Calculated properties

scalar-relativistic r2SCAN run on free pair of neutral lanthanum and gold atoms, lowest-lying electronic state obtained finished: highest occupied orbital energy (0.9 Å apart) = -2.47 eV, highest occupied orbital energy (1 Å apart) = -2.36 eV, highest occupied orbital energy (1.1 Å apart) = -2.79 eV, highest occupied orbital energy (1.2 Å apart) = -3.03 eV, highest occupied orbital energy (1.3 Å apart) = -3.11 eV, highest occupied orbital energy (1.4 Å apart) = -3.10 eV
scalar-relativistic r2SCAN run on free pair of neutral arsenic and tantalum atoms, lowest-lying electronic state obtained finished: highest occupied orbital energy (1.4 Å apart) = -4.15 eV, highest occupied orbital energy (1.5 Å apart) = -3.77 eV, highest occupied orbital energy (1.6 Å apart) = -4.76 eV, highest occupied orbital energy (1.8 Å apart) = -5.31 eV, highest occupied orbital energy (2 Å apart) = -5.32 eV, highest occupied orbital energy (2.2 Å apart) = -5.09 eV
scalar-relativistic r2SCAN run on free pair of neutral selenium and krypton atoms, lowest-lying electronic state obtained finished: highest occupied orbital energy (0.3 Å apart) = -3.87 eV, highest occupied orbital energy (0.35 Å apart) = -4.06 eV, highest occupied orbital energy (0.4 Å apart) = -2.65 eV, highest occupied orbital energy (0.45 Å apart) = -3.60 eV, highest occupied orbital energy (0.5 Å apart) = -4.07 eV, highest occupied orbital energy (0.6 Å apart) = -3.61 eV
scalar-relativistic r2SCAN run on an isolated pair of neutral O and F atoms, lowest electronic state found (remark: the basis may hold a barely bound electron too tightly) finished: highest occupied orbital energy (0.7 Å apart) = -0.91 eV
scalar-relativistic r2SCAN run on free pair of neutral nitrogen and potassium atoms, lowest-lying electronic state obtained finished: highest occupied orbital energy (0.8 Å apart) = -4.81 eV, highest occupied orbital energy (0.9 Å apart) = -5.01 eV, highest occupied orbital energy (1 Å apart) = -5.13 eV, highest occupied orbital energy (1.1 Å apart) = -5.10 eV, highest occupied orbital energy (1.2 Å apart) = -4.95 eV, highest occupied orbital energy (1.3 Å apart) = -4.75 eV
scalar-relativistic r2SCAN run on free pair of neutral helium and zinc atoms, lowest-lying electronic state obtained finished: highest occupied orbital energy (0.05 Å apart) = -4.56 eV, highest occupied orbital energy (0.07 Å apart) = -4.50 eV, highest occupied orbital energy (0.1 Å apart) = -4.46 eV, highest occupied orbital energy (0.125 Å apart) = -4.43 eV, highest occupied orbital energy (0.15 Å apart) = -4.38 eV, highest occupied orbital energy (0.2 Å apart) = -4.28 eV
scalar-relativistic r2SCAN run on an isolated pair of neutral B and Cl atoms, lowest electronic state found finished: highest occupied orbital energy (0.07 Å apart) = -3.08 eV, highest occupied orbital energy (0.1 Å apart) = -3.01 eV, highest occupied orbital energy (0.125 Å apart) = -2.89 eV, highest occupied orbital energy (0.15 Å apart) = -2.86 eV, highest occupied orbital energy (0.2 Å apart) = -1.33 eV, highest occupied orbital energy (0.25 Å apart) = -1.90 eV
scalar-relativistic r2SCAN run on free pair of neutral chromium and arsenic atoms, lowest-lying electronic state obtained finished: highest occupied orbital energy (0.25 Å apart) = -3.47 eV, highest occupied orbital energy (0.3 Å apart) = -3.02 eV, highest occupied orbital energy (0.35 Å apart) = -3.13 eV, highest occupied orbital energy (0.4 Å apart) = -4.54 eV, highest occupied orbital energy (0.45 Å apart) = -4.63 eV, highest occupied orbital energy (0.5 Å apart) = -4.57 eV
scalar-relativistic r2SCAN run on free pair of neutral neon and hafnium atoms, lowest-lying electronic state obtained finished: highest occupied orbital energy (0.6 Å apart) = -2.97 eV, highest occupied orbital energy (0.7 Å apart) = -3.17 eV, highest occupied orbital energy (0.8 Å apart) = -2.97 eV, highest occupied orbital energy (0.9 Å apart) = -4.12 eV, highest occupied orbital energy (1 Å apart) = -3.69 eV, highest occupied orbital energy (1.1 Å apart) = -3.21 eV
scalar-relativistic r2SCAN run on free pair of neutral argon and krypton atoms, lowest-lying electronic state obtained finished: highest occupied orbital energy (1.8 Å apart) = -3.87 eV, highest occupied orbital energy (2 Å apart) = -5.45 eV, highest occupied orbital energy (2.2 Å apart) = -6.74 eV, highest occupied orbital energy (2.4 Å apart) = -7.70 eV, highest occupied orbital energy (2.6 Å apart) = -8.38 eV, highest occupied orbital energy (2.8 Å apart) = -8.85 eV
scalar-relativistic r2SCAN run on free pair of neutral niobium and tin atoms, lowest-lying electronic state obtained finished: highest occupied orbital energy (1.4 Å apart) = -4.36 eV, highest occupied orbital energy (1.5 Å apart) = -4.36 eV, highest occupied orbital energy (1.6 Å apart) = -4.16 eV, highest occupied orbital energy (1.8 Å apart) = -4.25 eV, highest occupied orbital energy (2 Å apart) = -4.58 eV, highest occupied orbital energy (2.2 Å apart) = -4.47 eV
scalar-relativistic r2SCAN run on an isolated pair of neutral Al and Te atoms, lowest electronic state found finished: highest occupied orbital energy (1.8 Å apart) = -5.49 eV, highest occupied orbital energy (2 Å apart) = -5.87 eV, highest occupied orbital energy (2.2 Å apart) = -6.02 eV
scalar-relativistic r2SCAN run on free pair of neutral silicon and xenon atoms, lowest-lying electronic state obtained finished: highest occupied orbital energy (0.6 Å apart) = -3.33 eV, highest occupied orbital energy (0.7 Å apart) = -3.12 eV, highest occupied orbital energy (0.8 Å apart) = -3.16 eV, highest occupied orbital energy (0.9 Å apart) = -3.68 eV, highest occupied orbital energy (1 Å apart) = -3.58 eV, highest occupied orbital energy (1.1 Å apart) = -3.54 eV
scalar-relativistic r2SCAN run on an isolated pair of neutral Sb and Hf atoms, lowest electronic state found finished: highest occupied orbital energy (1.5 Å apart) = -4.42 eV, highest occupied orbital energy (1.6 Å apart) = -4.34 eV, highest occupied orbital energy (1.8 Å apart) = -4.38 eV, highest occupied orbital energy (2 Å apart) = -4.56 eV, highest occupied orbital energy (2.2 Å apart) = -4.66 eV, highest occupied orbital energy (2.4 Å apart) = -4.75 eV
scalar-relativistic r2SCAN run on free pair of neutral gallium and iodine atoms, lowest-lying electronic state obtained finished: highest occupied orbital energy (0.7 Å apart) = -2.33 eV, highest occupied orbital energy (0.8 Å apart) = -2.37 eV, highest occupied orbital energy (0.9 Å apart) = -2.69 eV, highest occupied orbital energy (1 Å apart) = -3.05 eV, highest occupied orbital energy (1.1 Å apart) = -3.36 eV, highest occupied orbital energy (1.2 Å apart) = -3.63 eV
scalar-relativistic r2SCAN run on free pair of neutral vanadium and chromium atoms, lowest-lying electronic state obtained finished: highest occupied orbital energy (1.8 Å apart) = -4.25 eV
scalar-relativistic r2SCAN run on free pair of neutral zinc and lutetium atoms, lowest-lying electronic state obtained finished: highest occupied orbital energy (0.8 Å apart) = -4.36 eV, highest occupied orbital energy (0.9 Å apart) = -3.75 eV, highest occupied orbital energy (1 Å apart) = -3.34 eV, highest occupied orbital energy (1.1 Å apart) = -3.06 eV, highest occupied orbital energy (1.2 Å apart) = -3.88 eV, highest occupied orbital energy (1.3 Å apart) = -3.91 eV
scalar-relativistic r2SCAN run on free pair of neutral arsenic and strontium atoms, lowest-lying electronic state obtained finished: highest occupied orbital energy (2.2 Å apart) = -3.66 eV, highest occupied orbital energy (2.4 Å apart) = -3.70 eV
scalar-relativistic r2SCAN run on free pair of neutral sulfur and strontium atoms, lowest-lying electronic state obtained finished: highest occupied orbital energy (1.1 Å apart) = -2.92 eV, highest occupied orbital energy (1.2 Å apart) = -2.35 eV, highest occupied orbital energy (1.3 Å apart) = -2.98 eV, highest occupied orbital energy (1.4 Å apart) = -2.77 eV, highest occupied orbital energy (1.5 Å apart) = -3.08 eV, highest occupied orbital energy (1.6 Å apart) = -2.53 eV
scalar-relativistic r2SCAN run on free pair of neutral beryllium and tungsten atoms, lowest-lying electronic state obtained finished: highest occupied orbital energy (0.45 Å apart) = -5.31 eV, highest occupied orbital energy (0.5 Å apart) = -4.82 eV, highest occupied orbital energy (0.6 Å apart) = -4.20 eV, highest occupied orbital energy (0.7 Å apart) = -3.92 eV, highest occupied orbital energy (0.8 Å apart) = -3.84 eV, highest occupied orbital energy (0.9 Å apart) = -3.87 eV
scalar-relativistic r2SCAN run on free pair of neutral potassium and nickel atoms, lowest-lying electronic state obtained finished: highest occupied orbital energy (1.8 Å apart) = -3.27 eV, highest occupied orbital energy (2 Å apart) = -3.03 eV, highest occupied orbital energy (2.2 Å apart) = -3.20 eV
scalar-relativistic r2SCAN run on free pair of neutral krypton and tantalum atoms, lowest-lying electronic state obtained finished: highest occupied orbital energy (0.35 Å apart) = -2.72 eV, highest occupied orbital energy (0.4 Å apart) = -3.32 eV, highest occupied orbital energy (0.45 Å apart) = -4.07 eV, highest occupied orbital energy (0.5 Å apart) = -3.72 eV, highest occupied orbital energy (0.6 Å apart) = -3.46 eV, highest occupied orbital energy (0.7 Å apart) = -3.48 eV
scalar-relativistic r2SCAN run on an isolated pair of neutral Li and Cd atoms, lowest electronic state found finished: highest occupied orbital energy (2.4 Å apart) = -3.00 eV, highest occupied orbital energy (2.6 Å apart) = -3.05 eV
scalar-relativistic r2SCAN run on free pair of neutral beryllium and chlorine atoms, lowest-lying electronic state obtained finished: highest occupied orbital energy (0.3 Å apart) = -2.44 eV, highest occupied orbital energy (0.35 Å apart) = -1.28 eV, highest occupied orbital energy (0.4 Å apart) = -1.42 eV, highest occupied orbital energy (0.45 Å apart) = -1.52 eV, highest occupied orbital energy (0.5 Å apart) = -1.59 eV, highest occupied orbital energy (0.6 Å apart) = -1.62 eV
scalar-relativistic r2SCAN run on an isolated pair of neutral Cu and Ba atoms, lowest electronic state found finished: highest occupied orbital energy (1.3 Å apart) = -2.75 eV, highest occupied orbital energy (1.4 Å apart) = -2.73 eV, highest occupied orbital energy (1.5 Å apart) = -2.68 eV, highest occupied orbital energy (1.6 Å apart) = -2.60 eV, highest occupied orbital energy (1.8 Å apart) = -2.39 eV, highest occupied orbital energy (2 Å apart) = -2.17 eV
scalar-relativistic r2SCAN run on an isolated pair of neutral Si and Te atoms, lowest electronic state found finished: highest occupied orbital energy (0.25 Å apart) = -5.13 eV, highest occupied orbital energy (0.3 Å apart) = -6.28 eV, highest occupied orbital energy (0.35 Å apart) = -2.01 eV, highest occupied orbital energy (0.4 Å apart) = -1.26 eV, highest occupied orbital energy (0.45 Å apart) = -2.02 eV, highest occupied orbital energy (0.5 Å apart) = -1.73 eV
scalar-relativistic r2SCAN run on an isolated pair of neutral Rh and Ag atoms, lowest electronic state found finished: highest occupied orbital energy (2.4 Å apart) = -5.05 eV
scalar-relativistic r2SCAN run on an isolated pair of neutral Kr and Au atoms, lowest electronic state found finished: highest occupied orbital energy (2.4 Å apart) = -5.24 eV, highest occupied orbital energy (2.6 Å apart) = -5.50 eV, highest occupied orbital energy (2.8 Å apart) = -5.72 eV, highest occupied orbital energy (3 Å apart) = -5.90 eV
scalar-relativistic r2SCAN run on free pair of neutral chromium and tungsten atoms, lowest-lying electronic state obtained finished: highest occupied orbital energy (0.3 Å apart) = -5.45 eV, highest occupied orbital energy (0.35 Å apart) = -5.40 eV, highest occupied orbital energy (0.4 Å apart) = -5.52 eV, highest occupied orbital energy (0.45 Å apart) = -2.98 eV, highest occupied orbital energy (0.5 Å apart) = -3.41 eV, highest occupied orbital energy (0.6 Å apart) = -3.01 eV
scalar-relativistic r2SCAN run on free pair of neutral aluminum and ruthenium atoms, lowest-lying electronic state obtained finished: highest occupied orbital energy (1.8 Å apart) = -3.69 eV, highest occupied orbital energy (2 Å apart) = -3.67 eV
scalar-relativistic r2SCAN run on free pair of neutral helium and krypton atoms, lowest-lying electronic state obtained finished: highest occupied orbital energy (0.7 Å apart) = -3.22 eV, highest occupied orbital energy (0.8 Å apart) = -3.07 eV, highest occupied orbital energy (0.9 Å apart) = -2.77 eV, highest occupied orbital energy (1 Å apart) = -2.10 eV, highest occupied orbital energy (1.1 Å apart) = -2.89 eV, highest occupied orbital energy (1.2 Å apart) = -3.80 eV
scalar-relativistic r2SCAN run on free pair of neutral germanium and thallium atoms, lowest-lying electronic state obtained finished: highest occupied orbital energy (1.4 Å apart) = -5.26 eV, highest occupied orbital energy (1.5 Å apart) = -5.12 eV, highest occupied orbital energy (1.6 Å apart) = -4.98 eV, highest occupied orbital energy (1.8 Å apart) = -4.73 eV, highest occupied orbital energy (2 Å apart) = -4.37 eV, highest occupied orbital energy (2.2 Å apart) = -4.61 eV